First-principles data

formula, case, method, remark, result
an adlayer of Cp on Si-terminated HfSi(210) (axes b < c < a), 2.14 nm² cell, optB88-vdW//rev-vdW-DF2, "not checked against measurements; at best metastable in rev-vdW-DF2; a forced packing, past saturation; lies above a mixture of thinner and denser layers in rev-vdW-DF2", "ΔE_f per adsorbate at 4.2 nm^-2 vs. CH₄(g) and H₂(g), mean 5.11 eV"
"(001) facet of θ-CuAl₂, Al-terminated, with adsorbed OH", cell cross-section 1.46 nm^2, optB88-vdW//rev-vdW-DF2, not checked against measurements; the surface itself rearranges, "ΔE_f per adsorbate at 10.9 nm^-2 vs. H₂O(g) and H₂(g), mean -1.73 eV"
atomic Si adlayer on Mo(111), cell cross-section 1.2 nm^2, rev-vdW-DF2, -, "ΔE_f per adsorbate at 17.5 nm^-2 vs. SiH₄(g) and H₂(g), mean -0.92 eV"
SiH-covered Si-terminated tetragonal MoSi₂(112), cell cross-section 1.24 nm^2, optB88-vdW//rev-vdW-DF2, "not checked against measurements; may be far too high, as forms that rebuild the surface were set aside", "ΔE_f per adsorbate at 4.8 nm^-2 vs. SiH₄(g) and H₂(g), mean -0.22 eV"
NH adsorbed on Rh(111), cell cross-section 1.01 nm^2, r²SCAN+rVV10//rev-vdW-DF2, the slab's lower magnetic state isn't used, "ΔE_f per adsorbate at 1.0 nm^-2 vs. NH₃(g) and H₂(g), mean -0.28 eV; ΔE_f per adsorbate at 4.0 nm^-2 vs. NH₃(g) and H₂(g), mean -0.18 eV; ΔE_f per adsorbate at 6.0 nm^-2 vs. NH₃(g) and H₂(g), mean -0.08 eV; ΔE_f per adsorbate at 7.9 nm^-2 vs. NH₃(g) and H₂(g), mean 0.05 eV; ΔE_f per adsorbate at 9.9 nm^-2 vs. NH₃(g) and H₂(g), mean 0.25 eV; ΔE_f per adsorbate at 13.9 nm^-2 vs. NH₃(g) and H₂(g), mean 0.63 eV"
layer of Br adatoms on the Si-terminated (110) surface of Mo₅Si₃, cell cross-section 1.01 nm^2, optB88-vdW//rev-vdW-DF2, not checked against measurements; the surface itself rearranges, "E_form per adsorbate (mean, 9.9 nm⁻², Br₂(g) reference) -1.28 eV"
layer of F adatoms on the Si-terminated (111) surface of CoSi₂, cell cross-section 1.12 nm^2, RPBE//rev-vdW-DF2, not checked against measurements, "E_form per adsorbate (mean, 0.9 nm⁻², F₂(g) reference) -3.55 eV"
SiH₃ adsorbed on Ru(101̄1), cell cross-section 0.93 nm^2, r²SCAN+rVV10//rev-vdW-DF2, at best metastable in rev-vdW-DF2, "ΔE_f per adsorbate at 1.1 nm^-2 vs. SiH₄(g) and H₂(g), mean -2.95 eV; ΔE_f per adsorbate at 2.2 nm^-2 vs. SiH₄(g) and H₂(g), mean -2.89 eV; ΔE_f per adsorbate at 3.2 nm^-2 vs. SiH₄(g) and H₂(g), mean -2.84 eV; ΔE_f per adsorbate at 4.3 nm^-2 vs. SiH₄(g) and H₂(g), mean -2.78 eV; ΔE_f per adsorbate at 5.4 nm^-2 vs. SiH₄(g) and H₂(g), mean -2.56 eV; ΔE_f per adsorbate at 6.5 nm^-2 vs. SiH₄(g) and H₂(g), mean -2.01 eV"
layer of Cl adatoms on the Si-terminated (101̄2) surface of NbSi₂, cell cross-section 1.53 nm^2, rev-vdW-DF2, "not checked against measurements; the surface itself rearranges; at best metastable in rev-vdW-DF2; may be far too high, as forms that rebuild the surface were set aside", "E_form per adsorbate (mean, 13.0 nm⁻², Cl₂(g) reference) -1.39 eV"
an adlayer of CH3O on Si-terminated Mo3Si(110), 1.35 nm² cell, rev-vdW-DF2, not checked against measurements; the surface itself rearranges, "adlayer energy of formation normalized per adsorbate, 11.8 adsorbates per nm², reference gases CH₄, H₂O and H₂ 0.78 eV"
OH adlayer on the Al-terminated Al₃Ti (110) facet, cell cross-section 1.4 nm^2, r²SCAN+rVV10//rev-vdW-DF2, not checked against measurements; lies above a mixture of thinner and denser layers in rev-vdW-DF2, "ΔE_f per adsorbate at 2.1 nm^-2 vs. H₂O(g) and H₂(g), mean -1.42 eV; ΔE_f per adsorbate at 4.3 nm^-2 vs. H₂O(g) and H₂(g), mean -1.42 eV"
CH₃CH(CH₃)O adlayer on the Si-terminated C49-TiSi₂(021) surface (a < c < b), cell cross-section 1.36 nm^2, RPBE//rev-vdW-DF2, not checked against measurements, "adlayer energy of formation normalized per adsorbate, 0.7 adsorbates per nm², reference gases CH₄, H₂O and H₂ 1.82 eV; adlayer energy of formation normalized per adsorbate, 1.5 adsorbates per nm², reference gases CH₄, H₂O and H₂ 1.85 eV; adlayer energy of formation normalized per adsorbate, 2.2 adsorbates per nm², reference gases CH₄, H₂O and H₂ 1.93 eV; adlayer energy of formation normalized per adsorbate, 2.9 adsorbates per nm², reference gases CH₄, H₂O and H₂ 2.16 eV; adlayer energy of formation normalized per adsorbate, 3.7 adsorbates per nm², reference gases CH₄, H₂O and H₂ 2.23 eV; adlayer energy of formation normalized per adsorbate, 4.4 adsorbates per nm², reference gases CH₄, H₂O and H₂ 2.37 eV"
an adlayer of MeCp on Hf/N-terminated HfN(100), 1.54 nm² cell, r²SCAN+rVV10//rev-vdW-DF2, not checked against measurements; the program warned about an electronic state, "ΔE_f per adsorbate at 3.9 nm^-2 vs. CH₄(g) and H₂(g), mean 5.72 eV; ΔE_f per adsorbate at 4.5 nm^-2 vs. CH₄(g) and H₂(g), mean 6.04 eV"
acac-covered Al₃Sc(111) with Al/Sc termination, "2.03 nm² cell, acac: acetylacetonate", optB88-vdW//rev-vdW-DF2, not checked against measurements, "adlayer energy of formation normalized per adsorbate, 0.5 adsorbates per nm², reference gases CH₄, H₂O and H₂ 2.62 eV; adlayer energy of formation normalized per adsorbate, 1.0 adsorbates per nm², reference gases CH₄, H₂O and H₂ 2.65 eV; adlayer energy of formation normalized per adsorbate, 1.5 adsorbates per nm², reference gases CH₄, H₂O and H₂ 2.68 eV; adlayer energy of formation normalized per adsorbate, 2.0 adsorbates per nm², reference gases CH₄, H₂O and H₂ 2.70 eV; adlayer energy of formation normalized per adsorbate, 2.5 adsorbates per nm², reference gases CH₄, H₂O and H₂ 2.79 eV; adlayer energy of formation normalized per adsorbate, 3.0 adsorbates per nm², reference gases CH₄, H₂O and H₂ 2.88 eV"
an adlayer of CH on N-terminated ε-TaN(10-11), 1.12 nm² cell, optB88-vdW//rev-vdW-DF2, not checked against measurements, "ΔE_f per adsorbate at 10.7 nm^-2 vs. CH₄(g) and H₂(g), mean 1.76 eV"
layer of I atoms adsorbed on Sc/Si-terminated ScSi(010) (lattice constants c < a < b), cell cross-section 1.16 nm^2, RPBE//rev-vdW-DF2, not checked against measurements; the program warned about an electronic state, "E_form per adsorbate (mean, 0.9 nm⁻², I2(g) reference) -2.44 eV; E_form per adsorbate (mean, 1.7 nm⁻², I2(g) reference) -2.39 eV; E_form per adsorbate (mean, 2.6 nm⁻², I2(g) reference) -2.28 eV; E_form per adsorbate (mean, 3.4 nm⁻², I2(g) reference) -2.27 eV; E_form per adsorbate (mean, 4.3 nm⁻², I2(g) reference) -2.12 eV; E_form per adsorbate (mean, 5.2 nm⁻², I2(g) reference) -2.00 eV"
an adlayer of atomic O on Mo/N-terminated β-Mo2N(001), 1.08 nm² cell, RPBE//rev-vdW-DF2, "not checked against measurements; the surface itself rearranges; at best metastable in rev-vdW-DF2; the program warned about an electronic state; may be far too high, as forms that rebuild the surface were set aside", "E_form per adsorbate (mean, 17.6 nm⁻², O₂(g) reference) -2.17 eV"
atomic C adlayer on Co(0001), cell cross-section 0.85 nm^2, r²SCAN+rVV10//rev-vdW-DF2, "not checked against measurements; the surface itself rearranges; its magnetic state may differ from rev-vdW-DF2's; may be far too high, as forms that rebuild the surface were set aside", "ΔE_f per adsorbate at 11.8 nm^-2 vs. CH₄(g) and H₂(g), mean 2.13 eV; ΔE_f per adsorbate at 14.1 nm^-2 vs. CH₄(g) and H₂(g), mean 2.17 eV"
adlayer of atomic Al on Al-terminated γ-TiAl(110), cell cross-section 1.37 nm^2, optB88-vdW//rev-vdW-DF2, not checked against measurements; lies above a mixture of thinner and denser layers in rev-vdW-DF2, mean energy of formation per adsorbate from Al(s) at 2.2 per nm² -0.08 eV; mean energy of formation per adsorbate from Al(s) at 4.4 per nm² -0.10 eV; mean energy of formation per adsorbate from Al(s) at 6.6 per nm² -0.12 eV; mean energy of formation per adsorbate from Al(s) at 13.1 per nm² -0.12 eV; mean energy of formation per adsorbate from Al(s) at 15.3 per nm² -0.12 eV
surface-bound CH₃O on the mixed Al/Rh-terminated (110) plane of RhAl, cell cross-section 1.01 nm^2, rev-vdW-DF2, not checked against measurements, "adlayer energy of formation normalized per adsorbate, 1.0 adsorbates per nm², reference gases CH₄, H₂O and H₂ 0.26 eV; adlayer energy of formation normalized per adsorbate, 2.0 adsorbates per nm², reference gases CH₄, H₂O and H₂ 0.24 eV; adlayer energy of formation normalized per adsorbate, 4.0 adsorbates per nm², reference gases CH₄, H₂O and H₂ 0.24 eV; adlayer energy of formation normalized per adsorbate, 5.9 adsorbates per nm², reference gases CH₄, H₂O and H₂ 0.30 eV; adlayer energy of formation normalized per adsorbate, 6.9 adsorbates per nm², reference gases CH₄, H₂O and H₂ 0.34 eV"
SiF adsorbed on Ir(111), cell cross-section 1.03 nm^2, rev-vdW-DF2, -, "adlayer energy of formation normalized per adsorbate, 1.0 adsorbates per nm², reference gases HF, SiH₄ and H₂ -3.32 eV; adlayer energy of formation normalized per adsorbate, 3.9 adsorbates per nm², reference gases HF, SiH₄ and H₂ -3.23 eV; adlayer energy of formation normalized per adsorbate, 5.8 adsorbates per nm², reference gases HF, SiH₄ and H₂ -3.15 eV; adlayer energy of formation normalized per adsorbate, 7.8 adsorbates per nm², reference gases HF, SiH₄ and H₂ -3.00 eV; adlayer energy of formation normalized per adsorbate, 9.7 adsorbates per nm², reference gases HF, SiH₄ and H₂ -2.80 eV; adlayer energy of formation normalized per adsorbate, 10.7 adsorbates per nm², reference gases HF, SiH₄ and H₂ -2.63 eV"
adlayer of iPr-amd on Al/Ni-terminated NiAl(110), "1.64 nm² cell, iPr-amd: N,N'-diisopropylacetamidinate", rev-vdW-DF2, "not checked against measurements; a forced packing, past saturation", "adlayer energy of formation normalized per adsorbate, 2.4 adsorbates per nm², reference gases CH₄, NH₃ and H₂ 6.62 eV"
Cp/Ni(111), cell cross-section 0.85 nm^2, rev-vdW-DF2, "not checked against measurements; at best metastable in rev-vdW-DF2; a forced packing, past saturation", "ΔE_f per adsorbate at 4.7 nm^-2 vs. CH₄(g) and H₂(g), mean 5.52 eV"
surface-bound CH₃O on the mixed Al/Co-terminated (110) plane of CoAl, cell cross-section 0.91 nm^2, RPBE//rev-vdW-DF2, not checked against measurements; the surface itself rearranges, "adlayer energy of formation normalized per adsorbate, 9.9 adsorbates per nm², reference gases CH₄, H₂O and H₂ 1.37 eV"
BH adsorbed on Cu(111), cell cross-section 0.9 nm^2, optB88-vdW//rev-vdW-DF2, -, "ΔE_f per adsorbate at 1.1 nm^-2 vs. BH₃(g) and H₂(g), mean -0.20 eV; ΔE_f per adsorbate at 6.7 nm^-2 vs. BH₃(g) and H₂(g), mean -0.92 eV; ΔE_f per adsorbate at 11.1 nm^-2 vs. BH₃(g) and H₂(g), mean -0.94 eV; ΔE_f per adsorbate at 15.5 nm^-2 vs. BH₃(g) and H₂(g), mean -0.87 eV; ΔE_f per adsorbate at 18.9 nm^-2 vs. BH₃(g) and H₂(g), mean -0.81 eV"
an adlayer of atomic O on Si-terminated NiSi2(111), 1.15 nm² cell, r²SCAN+rVV10//rev-vdW-DF2, "not checked against measurements; the surface itself rearranges; lies above a mixture of thinner and denser layers in rev-vdW-DF2; may be far too high, as forms that rebuild the surface were set aside", "E_form per adsorbate (mean, 10.4 nm⁻², O₂(g) reference) -2.93 eV"